Simulation summary

[r²SCAN] cubic Ba2Ti2Si3O12 (P213), (100)-oriented surface: ionization potential = 6.6 eV
[RPBE] hexagonal Pd12Cu3Sb4 (P63/m), (0001)-oriented surface: adsorption energy of H by RPBE = -0.39 eV, adsorption energy of S by RPBE = -1.05 eV, adsorption energy of H less that of S by RPBE = 0.66 eV
[r²SCAN] orthorhombic HfZrBeGe3Se (Cmcm): density = 7.77 g/cm³, energy above competing phases = 284 meV/atom, cohesive energy = 4.76 eV/atom, states at Fermi level = 0.23 per eV per atom
[r²SCAN] Mg2HfN3 (C2/m): bulk modulus = 171 GPa
[r2SCAN+rVV10] hexagonal CsTi8Sb9 (P-6m2): magnetic moment = 0.0 μB/atom
[r²SCAN] orthorhombic Zr2AlSi2 (Immm): formation energy = -0.8 eV/atom
[r²SCAN] rhombohedral YScNb18V18C38 (R-3), (01-12)-oriented surface: surface energy = 2.5 J/m2
[r2SCAN+rVV10] orthorhombic Ca3SnSe4 (Cmmm): density = 4.37 g/cm³, energy above competing phases = 39 meV/atom, cohesive energy = 4.44 eV/atom
[r2SCAN+rVV10] Si3O3(PO4)2 (P1), (010) surface: surface energy = 1.3 J/m2
[r²SCAN] trigonal LiZr2O2N (P-3m1): shear modulus = 72 GPa, Young's modulus = 185 GPa
[r²SCAN] orthorhombic Cu2NiSiS4 (Fmm2), (001)-oriented surface: surface energy = 0.6 J/m2
[r²SCAN] HfTi2Sn3B2O9N2 (P312), (0001) surface: surface energy = 0.0 J/m2